Calculated properties

RhIrScSi₂ (I4̄m2); r2SCAN-L; calculated bandgap energy 0.00 eV
NaCl-type tin selenide, under uniaxial strain of -4.5% in the [111] direction; optPBE-vdW; strain energy 8.342 meV per atom; applied uniaxial stress (σ > 0 for tension) -1.974 GPa
CN₂OS₂ (P2₁2₁2₁); LAK; electron band mass 2.23 m₀
K₄CsH₅ (C2/m), -1.5% (001) biaxial strain; DFT-PBEsol (remark: without LO-TO splitting); highest-frequency Γ mode without LO–TO splitting 759 1/cm
SnGe₅Si₂ (I4̄); r2SCAN+SOC; calculated lowest direct bandgap 0.568 eV
Al₂GaIn₃As₆ (P3m1); DFT-PBEsol; Voigt–Reuss–Hill shear modulus 31.54 GPa; modulus of elasticity (Hill average) 80.90 GPa; C11 109.1 GPa; C12 41.01 GPa; C13 34.21 GPa; C33 120.8 GPa
CuAu-ordered InGaP2 (P-4m2); DD-r2SCANH; calculated lowest direct bandgap 1.812 eV; vs experiment: Ga0.5In0.5P (alloy, F-43m): band gap 1.98 eV
La₂CaTe₃ (P3̄m1), shear strain of +5.4% between the [0001] and [11̄00] directions; PET-OMat-S (machine-learned potential) (remark: without LO-TO splitting); highest-frequency Γ mode without LO–TO splitting 193 1/cm
IrTiCa (P4/nmm); DFT-HSE06; electronic density of states near the Fermi level (within about 0.2 eV) 0.895 states/eV per atom
GaAl₂Ag₃Sc₃Li₃ (Imm2), -1% (001) biaxial strain; DFT-PBEsol; volume 16.2 Å³/atom
Cs2CdS2 (Ibam); DFT (LDA); volume 32.1 Å³/atom
TiRhAs (F-43m); DFT-PBEsol; K0 171 GPa
CoNi3Pd2 (P3m1), on the lattice of CoNi3Cu2; MACE-MPA-0 (machine-learned potential); lowest Γ-point phonon frequency excluding acoustic modes (imaginary reported as negative) 70.51 1/cm
SnAuPd₂ (Fm3̄m); AM05; electronic density of states near the Fermi level (within about 0.2 eV) 0.404 states/eV per atom; average Fermi velocity 9.082 10⁵ m/s
Ti4IrAg (P4/mmm); vdW-DF3-opt2; volume 16.1 Å³/atom
CaGeO (P4/nmm); DFT (LDA); volume 15.6 Å³/atom